DFT results

[r2SCAN+U+rVV10] Br14 Rb6 V3 in P3, no. 143: magnetic Curie temperature = 2.4 K, mean-field critical temperature = 3.1 K, ΘCW = 2.5 K, spin-wave bandwidth = 1.6 meV, spin stiffness D = 5.7 meV Å², exchange stiffness = 0.02 pJ/m
[r2SCAN] Al2 Au1 Ga1 La1 in Imm2, no. 44: colour parameter L* = 80, CIELAB a* (+ red, − green) = 0.00, CIELAB b* (+ yellow, − blue) = 4, chroma C* = 4
[r2SCAN] Al1 Cu3 Se4 in I4̄2m, no. 121: average net Bader charge per Cu atom = 0.49 e, average net Bader charge per Al atom = 2.19 e, average net Bader charge per Se atom = -0.92 e
[r2SCAN] Au6 In2 Ti1 in C2/m, no. 12: average QTAIM atomic volume of Ti = 10.5 Å³, average QTAIM atomic volume of Au = 20.7 Å³, average QTAIM atomic volume of In = 15.8 Å³
[r2SCAN] C1 Mn3 N1 Zn1 in P3̄m1, no. 164: average QTAIM atomic volume of Mn = 9.5 Å³, average QTAIM atomic volume of Zn = 15.9 Å³, average QTAIM atomic volume of C = 9.8 Å³, average QTAIM atomic volume of N = 10.0 Å³
[r2SCAN+rVV10] Ag3 Ba2 Sb4 Sc1 in P4̄m2, no. 115, antimony-121 Mössbauer spectra: site-averaged isomer shift δIS (rel. to InSb) = 0.03 mm/s
[r2SCAN] Pd2 Sc1 Sr1 in P4/mmm, no. 123: electron occupation of the 3d subshell per scandium atom = 1.7, occupied Sc 3d band center relative to the Fermi level = -2.45 eV, electron occupation of the 4d subshell per palladium atom = 9.5, occupied Pd 4d band center relative to the Fermi level = -3.22 eV
[r2SCAN+U+rVV10] Ag1 Cl8 Co2 Rb3 in P3̄m1, no. 164: largest sphere-integrated spin magnetic moment = 2.55 μ_B